First-principles data

1. BaSrHf₂O₆ (space group Cmmm): LDA (remark: doubtful: it includes the strain energy of another functional's geometry) formation energy per atom -3.79 eV/atom